At the r2SCAN meta-GGA level, Cu$_{2}$In$_{2}$TeS$_{3}$ (C2) shows a formation energy of -0.54 eV atom⁻¹.
At the r2SCAN meta-GGA level, PdAu$_{4}$In$_{2}$ (Cmmm) shows a formation energy of -0.24 eV atom⁻¹.
At the r2SCAN meta-GGA level, Zn$_{2}$NiTa$_{2}$O$_{8}$ (C2/c) shows a formation energy of -2.36 eV atom⁻¹.
At the r2SCAN meta-GGA level, LaFeTeO$_{6}$ (P$\bar{3}$1c) shows a formation energy of -2.10 eV atom⁻¹.
At the r2SCAN+rVV10 level, InSb3Te6 (P21/m) shows a formation energy of -0.13 eV atom⁻¹.
According to vdW-DF-cx, SbPO$_{4}$ (P2$_{1}$/c) has a formation energy of -1.93 eV atom⁻¹.
According to r2SCAN meta-GGA, CdP$_{4}$ (P2$_{1}$/c) has a formation energy of -0.14 eV atom⁻¹.
At the r2SCAN meta-GGA level, GeSb$_{12}$O$_{20}$ (I23) shows a formation energy of -1.38 eV atom⁻¹.
At the r2SCAN meta-GGA level, BaPdGe2 (Pmmn) shows a formation energy of -0.67 eV atom⁻¹.
At the r2SCAN meta-GGA level, Ta$_{3}$Nb$_{7}$ (C2/m) shows a formation energy of 0.00 eV atom⁻¹.
According to DFT (PBEsol), Sc$_{3}$As$_{2}$S (Immm) has a formation energy of -1.64 eV atom⁻¹.
At the r2SCAN meta-GGA level, Zr$_{3}$MnOs$_{2}$ (P$\bar{3}$m1) shows a formation energy of -0.41 eV atom⁻¹.
At the r2SCAN+D4 level, SeF$_{4}$ (P2$_{1}$2$_{1}$2$_{1}$) shows a formation energy of -1.82 eV atom⁻¹.
At the HSE06+D3 level, Sr5Ti2N6 (C2/c) shows a formation energy of -1.23 eV atom⁻¹.
At the r2SCAN+rVV10 level, CdBiP (C2) shows a formation energy of 0.02 eV atom⁻¹.
According to r2SCAN meta-GGA, AgScSeS (R3m) has a formation energy of -1.36 eV atom⁻¹.
According to HSE06 hybrid DFT, melilite-type Na$_{2}$ZnV$_{2}$O$_{7}$ has a formation energy of -2.24 eV atom⁻¹.
At the r2SCAN+rVV10 level, NaInSn$_{2}$ (P2$_{1}$2$_{1}$2$_{1}$) shows a formation energy of -0.21 eV atom⁻¹.
At the r2SCAN meta-GGA level, BaBPO$_{5}$ (P3$_{2}$21) shows a formation energy of -2.90 eV atom⁻¹.
At the HSE06 hybrid DFT level, BaW2O6 (Cmcm) shows a formation energy of -2.35 eV atom⁻¹.
According to r2SCAN meta-GGA, Ga$_{2}$Al$_{2}$GeO$_{8}$ (C2/m) has a formation energy of -2.50 eV atom⁻¹.
According to r2SCAN meta-GGA, CeSc3(BO3)4 (R32) has a formation energy of -3.28 eV atom⁻¹.
At the r2SCAN meta-GGA level, Ti$_{2}$VC$_{3}$ (Immm) shows a formation energy of -0.83 eV atom⁻¹.
At the r2SCAN+rVV10 level, Sc$_{2}$HfSe$_{4}$ (Cmmm) shows a formation energy of -1.78 eV atom⁻¹.